First-principles data

Ba3Au2O6 (space group Pmmm, No. 47) / DD-r²SCANH with spin-orbit coupling / theoretical energy gap 4.1 eV
ScMgRuAu (space group F-43m) / r2SCAN / average volume per atom 17 A^3/atom
Cs2InH3 (space group P63mc) / r2SCAN / calculated density 3.67 g/cc / ΔE vs. competing phases 14 meV per atom / cohesive energy (E_coh) 2.04 eV atom⁻¹
Na2HgIn (space group F-43m, No. 216) / r2SCAN / bulk elastic modulus 28 GPa
Na5Al3Cr2O10 (space group C2/m, No. 12) / r²SCAN+U / formation energy from the elements -2.6 eV atom⁻¹
CrAsO4 (chromium(III) arsenate) (space group Cmcm, No. 63), element: Cr / PBEsol+U+V / average U value from linear response theory 6.66 eV / linear-response inter-site V averaged over the ligands 1.14 eV / d-state share of the valence band edge calculated with PBEsol+U+V 7 %
Na2GeS3 (space group Cc, No. 9) / r²SCAN+rVV10 / G 9 GPa / Young's modulus 24 GPa
Ti9Ge (space group Amm2, No. 38) / r2SCAN / net magnetization 0.0 μ_B/atom
NaMgP (space group P4/nmm, No. 129) / HSE06 / net magnetization 0.0 μ_B/atom
Be3BN3 (space group P63cm, No. 185) / PBE / average volume per atom 7 A^3/atom
LuHf2TaO8 (space group P2, No. 3) / r2SCAN / net magnetization 0.0 μ_B/atom
Pr2Co13B4 (space group P-6m2, No. 187) / PBE / calculated density 8.27 g/cc / ΔE vs. competing phases 54 meV per atom / N(EF) 0.74 per eV per atom